Computed values

oxidative addition reaction Fe(CO)4 + H2 → FeH2(CO)4 in the gas phase by ωB97M-V//ωB97X-D3(BJ) => Eckart tunneling correction factor for the highest transition state on the singlet pathway at 100 °C 1, Eckart tunneling correction factor for the highest transition state on the singlet pathway at 200 °C 1, Eckart tunneling correction factor for the highest transition state on the singlet pathway at 300 °C 1, Eckart tunneling correction factor for the highest transition state on the singlet pathway at 400 °C 1
cubic scandium(III) oxide, migration of the N_O–Vac_O pair, path: the lowest for long-range travel, charge +1 by PBEsol (remark: not checked against measurements) => migration barrier Em 1.43 eV
beta-Ga2O3 in C2/m, F on O's site next to a vacancy of Ga, in its lowest form at each charge by HSE06 (remark: the supercell may bias an open shell's anisotropy; not checked against measurements) => defect level E(-1/-2) − Ev, hydrostatic strain with ΔV/V₀ = -1.5% 2.089 eV, defect level E(-1/-2) − Ev, hydrostatic strain with ΔV/V₀ = +1.5% 2.001 eV, Fermi level above EV at which the stable charge state changes between -1 and -2, with -2% biaxial strain in the (001) plane 2.001 eV, Fermi level above EV at which the stable charge state changes between -1 and -2, with +2% biaxial strain in the (001) plane 1.913 eV, ε(-1/-2) − E_VBM under [100] uniaxial stress at -1% strain 2.102 eV, ε(-1/-2) − E_VBM under [100] uniaxial stress at +1% strain 1.982 eV
tungsten monocarbide (WC) in P-6m2, freestanding 0.51-nm-thick (10-10)-oriented thin film, 4 atomic layers thick, inequivalent surfaces, C termination on top, current in the [0001] direction at 300 K by PBEsol on rescaled r2SCAN geometries (remark: not checked against measurements; functionals differ widely on its moments) => ballistic conductance per unit width at E − EF = -0.2 eV 8.16 G₀/nm, ballistic conductance per unit width at E − EF = -0.1 eV 8.20 G₀/nm, ballistic conductance per unit width at E − EF = +0.1 eV 7.75 G₀/nm, ballistic conductance per unit width at E − EF = +0.2 eV 7.12 G₀/nm
an isolated pair of neutral Mg and Hf atoms, lowest electronic state found, relative to the separate atoms by scalar-relativistic LDA (remark: not checked against measurements; lacks spin-orbit coupling, which matters here) => interaction potential at an internuclear distance of 0.9 Å 155.8 eV, interaction potential at an internuclear distance of 1 Å 104.0 eV, interaction potential at an internuclear distance of 1.1 Å 68.98 eV, interaction potential at an internuclear distance of 1.2 Å 46.07 eV, interaction potential at an internuclear distance of 1.3 Å 31.20 eV, interaction potential at an internuclear distance of 1.4 Å 21.30 eV
freestanding HfO2 membrane with (111) faces and 5 cation layers, derived from the monoclinic P21/c polymorph, 3 HCl adsorbed on each surface per 49 Å² cell by r2SCAN+rVV10 (remark: not checked against measurements; sensitive to the arrangement of H) => average bond length of 4-fold coordinated O at the surface with the lower vacuum level 2.16 Å, mean Bader charge on O atoms coordinated by 4 cations on the lower-vacuum-level face -1.33 e, mean bond distance of OH bridging 2 cations on the side with the lower vacuum level 2.16 Å, average Bader charge of OH bonded to 2 cations on the surface with the lower vacuum level -0.69 e, average bond length of 1-fold cation-coordinated H2O at the termination with the lower vacuum level 2.20 Å, avg. Bader charge of 1-fold cation-coordinated H2O on the slab face with lower E_vac 0.03 e
reaction AlH2* + CuCl* → AlH2Cl* + Cu* on Cu(111) by rev-vdW-DF2 (remark: this method puts whole depositions too far uphill) => ΔEr (each adsorbed species calculated separately) -0.39 eV
bare Co(0001), MoCl5 adsorbed on a full inhibitor layer of bis(dimethylamino)dimethylsilane (bound by SiMe2(NMe2)2 → SiC6H17N2* + ½ H2; 0.7 per nm²), 1.47 nm² cell, gas at 10 Pa by transition-state theory on optB88-vdW//r2SCAN+rVV10 (remark: not checked against measurements; its electronic state is in doubt; the inhibitors move aside, over an unknown barrier; with estimated vibrations) => log10 of the equilibrium fractional coverage by the intact molecule at 400 °C, ignoring reactions 0.0
gaseous GeMe2(NH2), name: amidodimethylgermanium by ωB97X-D3(BJ) => centre-to-ligand Ge–C distance 1.966 Å, Ge–N separation 1.852 Å, C-Ge-C bond angle 111 degrees, θ(C–Ge–N) 105 degrees
monolayer SnSe in the SnS structure, relaxed from an initially polar configuration at a biaxial strain of +2% by PBEsol (remark: not checked against measurements) => armchair-direction 2D stress (positive in tension) 0.99 N/m, zigzag component of the 2D stress (tension taken as positive) 1.33 N/m
hydrogenated amorphous silicon nitride (SiN:H) with 20% H (modelled as Si44N62H26), reaction Si-N + H2O → Si-OH + H-N of one molecule with one Si-N bond, mean over 3 typical bonds by r2SCAN on r2SCAN+rVV10 geometries (remark: barely checked against measurements; the glass is a bond-switching model; probably about 0.2 eV too low, to judge by coupled cluster on molecules; many such bonds gave no path; at some sites the attacked bond doesn't fully break) => activation energy Ea from the lowest-energy pre-reaction state at the bond 1.97 eV
clean W(110) surface, reaction Mo(cht)(CO)3 → C10H7MoO3* + H* (by C-H scission; Mo(cht)(CO)3 = tricarbonyl(cycloheptatriene)molybdenum) at a full inhibitor layer of (dimethylamino)trimethylsilane (bound by SiMe3(NMe2) → SiC5H14N* + ½ H2; 2.0 per nm²), 1.48 nm² periodic slab, gas held at 10 Pa by transition-state theory on r2SCAN+rVV10 (remark: not checked against measurements; assumes that the H is carried off; the inhibitors move aside, over an unknown barrier; with estimated vibrations) => base-10 logarithm of the per-site net rate in s⁻¹ at 150 °C, assuming no competing reactions -10.7, base-10 logarithm of the per-site net rate in s⁻¹ at 250 °C, assuming no competing reactions -9.6, base-10 logarithm of the per-site net rate in s⁻¹ at 350 °C, assuming no competing reactions -8.7
hafnium zirconate (HfZrO4) in Pc, fluorine substitutional on oxygen, polar orthorhombic phase, Hf and Zr in alternate (001) planes, charge 0, spin 1/2, on the O site with 1 Hf and 2 Zr at a mean 2.11 Å, about C1 symmetry, nucleus: Zr with 6 O at 2.11 to 2.39 Å and 1 F at 2.20 Å, with the most spin by HSE06 (remark: not checked against measurements) => ⁹¹Zr quadrupole coupling constant CQ 24.8 MHz, EFG asymmetry parameter η 0.46
amorphous Si3N4 with 4.3 NH2 and 4.3 NH per nm², reaction NH2* + aniline → NHPh* + NH3 (surface group's replacement), 1.16 nm² supercell by r2SCAN+rVV10 (remark: one patch of a glass that a learned potential made) => slab HOMO energy vs. vacuum before reaction -4.52 eV, lowest unoccupied orbital energy of the unreacted slab on the vacuum scale -0.78 eV
surface reaction RuO(Me-amd)(ads) → RuO(ads) + Me-amd(ads) on Ru(10-11), Me-amd: N,N'-dimethylacetamidinate by RPBE//rev-vdW-DF2 => barrier height from the adsorbed reactant to the transition state 0.02 eV
polar orthorhombic (Pca21) ZrO2 with Ti on 12.5% of the cation sites, (001) film, biaxial strain ε = +2%, one quasi-random cation arrangement in a Zr28Ti4O64 cell by r2SCAN+rVV10 (remark: the polar phase is strongly distorted) => cell volume per cation 34.45 Å³, mean polar displacement of the anions from their fluorite sites 0.195 Å, (σxx + σyy)/2 with z along the plane normal, tensile positive 5.6 GPa
amorphous InZnO_x (In/Zn = 1/2), O atom (neighbours Zn at 1.90 Å (which has 4 O), Zn at 1.91 Å (4 O), Zn at 1.93 Å (3 O); 3.62 Å from the defect) at an O vacancy holding one H (charge -1; as H on metal; the missing O was bonded to 1 In and 3 Zn; nearest metals In at 1.9 Å, Zn at 1.9 Å, Zn at 2.3 Å, Zn at 2.4 Å and Zn at 3.6 Å) by LAK ΔSCF on r2SCAN geometries (remark: not checked against measurements; a learned potential made the glass; it may ionize in a larger cell; metals trap two of the electrons, and in HSE06 such forms are almost never as stable as charge +1; without the cell's charged background, about 0.2 eV higher per unit of positive charge) => ΔBE(O 1s) relative to the O mean in the defect-free film -1.04 eV
quartz (silicon dioxide) in P3_221, complex of a germanium substitutional on silicon and a boron substitutional on silicon, charge 0, spin 1/2, about C1 symmetry, nucleus: Si with 4 O at 1.61 Å, 4.26 Å from the atom with the most spin by r2SCAN on HSE06 geometries (remark: the isotropic part lacks core polarization) => isotropic hyperfine interaction with the ²⁹Si nucleus -0.35 MHz, ²⁹Si dipolar hyperfine coupling T (A∥ = a_iso + 2T) -0.28 MHz
(0001)-oriented α-Al2O3 with its surface hydroxylated to 15.3 bridging OH per nm², surface Al atom (bonded to 5 O, and to N of the adsorbate; 1.2 Å below the adsorbate-free surface's top heavy atom) beside the adsorbed product of the step OH* + aniline → NHPh* + H2O, at a coverage of 0.73/nm² by HSE06 ΔSCF on r2SCAN+rVV10 geometries (remark: the product may have lower forms) => ΔBE(Al 2p3/2) vs. the substrate peak 0.20 eV
aqueous cleavage of the Sn-O bond of Sn(OH)3-OSi(OH)3 (a cluster model of a silicate of Sn) by water, 3 extra explicit H2O, pure water, hydrolysis reaction by LC-ωPBE-D3(BJ)/SMD//B3LYP-D4 (remark: this method missed its lab check; includes the metal's uptake of water; the metal may hold too few waters; forms with a further bridge, which can be much lower, were left out) => Gibbs free energy of the reactant complex relative to the separated reactants at 25 °C -40.4 kJ/mol, product-complex free energy at 25 °C, referenced to the free reactants -15.8 kJ/mol
Si(100)-(2×1), with one H on each dimer atom, intact adsorbed AlCl3, coverage 0.85 per nm² by r2SCAN on r2SCAN+rVV10 geometries => ΔVL on adsorption with respect to the adsorbate-free substrate 0.67 eV
*MoO(OH) + *H → *MoO + *H2O on Mo(111) by r2SCAN+rVV10//rev-vdW-DF2 (remark: this method puts whole depositions too far uphill) => ΔEr (each adsorbed species calculated separately) 1.61 eV
tetragonal P42/nmc phase of Hf0.5Zr0.5O2 with 1.56% of the O sublattice left vacant without charge compensation, epitaxially strained to the (111) plane of the polar phase at 0% biaxial strain, in its own lowest-energy orientation, single Hf16Zr16O63 SQS by HSE06 on r2SCAN+rVV10 geometries (remark: not checked against measurements) => calculated Eg (counting any defect levels) 2.29 eV
cluster of 5 Co atoms on a single layer of 1T-PtSe2, most stable structure located, not reacted with the substrate by r2SCAN+rVV10 (remark: this method missed its lab check; rests on an intact structure that is metastable against reacting with the surface; the flat form isn't level) => cluster binding energy per atom vs. separated adatoms on the surface (positive = bound) 0.55 eV, energy cost of splitting off one atom as an isolated adatom 0.81 eV, E_bind per atom, free-atom reference (positive = stable) 2.90 eV, E_frag (3 + 2 atoms, fragments adsorbed) 1.41 eV
Si-terminated bare CoSi2(111) surface (outermost trilayer Si-Co-Si), surface Si atom (bonded to 3 Co, and to N of the adsorbate; 0.1 Å above the adsorbate-free surface's top heavy atom; one of 2 alike) beside intact adsorbed HfCp(NMe2)3, at a coverage of 0.91/nm² by PBEsol ΔSCF on r2SCAN+rVV10 geometries (remark: its lab check passed, but had no case like this) => Fermi-referenced Si 2p3/2 XPS binding energy calibrated to a single measured peak 99.55 eV, ΔBE(Si 2p3/2) vs. the substrate peak -0.02 eV
tetragonal strontium titanium oxide in I4/mcm, titanium–oxygen divacancy, charge -1, spin 1/2, on the O site with 4 Sr and 2 Ti at a mean 2.49 Å, about C1 symmetry, nucleus: Sr with 11 O at 2.51 to 2.84 Å, 2.51 Å from the atom with the most spin by PBEsol on HSE06 geometries (remark: this charge is never the stable one; some of the distortion may be the host's own; the isotropic part lacks core polarization) => a_iso(⁸⁷Sr) 2.23 MHz, ⁸⁷Sr anisotropic hyperfine coupling b (A∥ = a + 2b) -0.19 MHz
Sc-doped wurtzite AlN with Sc on 29.2% of cation sites, no applied stress, one quasirandom Al34Sc14N48 supercell, single-domain homogeneous reversal by way of the h-BN-type structure by LDA (remark: the same calculation in r2SCAN+rVV10 missed its lab check; real films switch at far lower fields) => intrinsic coercive field from max. dE/dP along the path, forward switching 11.1 MV/cm, intrinsic coercive field for backward switching, from the steepest slope of the energy path 10.9 MV/cm
elementary step acac* + H2O* -> Hacac* + OH* on the Pt(111) surface, Hacac: acetylacetone (enol), acac: acetylacetonate by harmonic transition-state theory on r2SCAN+rVV10//rev-vdW-DF2 (remark: the same calculation in rev-vdW-DF2 missed its lab check on barriers) => log10 k_fwd (s⁻¹ per site, unit coverages) at 200 °C 8.2, log10 k_fwd (s⁻¹ per site, unit coverages) at 300 °C 8.7, log10 k_fwd (s⁻¹ per site, unit coverages) at 400 °C 9.1
aqueous cleavage of the Si-C bond of SiF-CH2 at a corner of the cage Si4(CH2)6, whose other corners bear H (a cluster model of SiC) by OH⁻, 3 additional explicit H₂O, etchant at 1 mol L⁻¹, associative reaction path by LC-ωPBE-D3(BJ)/SMD//B3LYP-D4 (remark: this method missed its lab check) => Gibbs free energy barrier at 25 °C (largest rise from the reactants or any preceding minimum) 136.7 kJ/mol, base-10 logarithm of the per-bond Eyring rate in s⁻¹ at 25 °C and an etchant concentration of 1 mol L⁻¹ -11.2
magnesia (MgO) in Fm-3m, yttrium substitutional on magnesium, charge +1, atom: O with 5 Mg at 2.05 to 2.16 Å and 1 Y at 2.19 Å, 2.2 Å from the defect by PBEsol ΔSCF on r2SCAN geometries (remark: such values missed their lab check) => O 1s core-level shift relative to the perfect crystal 0.59 eV
gaseous CH2CHOH, 10 Pa in 100 Pa of N2 by unimolecular rate theory on r2SCAN-D4//PBE0-D3(BJ) (remark: the same calculation in ωB97M-V missed its lab check on main-group rates; faster routes may be missing) => decadic logarithm of the overall unimolecular decomposition rate by single-step reactions, in s⁻¹, at 100 °C -30.4, decadic logarithm of the overall unimolecular decomposition rate by single-step reactions, in s⁻¹, at 200 °C -20.7, decadic logarithm of the overall unimolecular decomposition rate by single-step reactions, in s⁻¹, at 300 °C -14.5, decadic logarithm of the overall unimolecular decomposition rate by single-step reactions, in s⁻¹, at 400 °C -10.2, T(k_tot = 0.01 s⁻¹) for one-step unimolecular decomposition 750 °C
isolated system of one neutral hydrogen atom and one neutral arsenic atom, pair energy minus the sum of the isolated-atom energies, lowest state found by scalar-relativistic r2SCAN (remark: not checked against measurements) => interaction potential at an internuclear distance of 0.05 Å 6442.9 eV, interaction potential at an internuclear distance of 0.07 Å 4043.1 eV, interaction potential at an internuclear distance of 0.1 Å 2376.3 eV, interaction potential at an internuclear distance of 0.125 Å 1662.7 eV, interaction potential at an internuclear distance of 0.15 Å 1215.4 eV, interaction potential at an internuclear distance of 0.2 Å 699.5 eV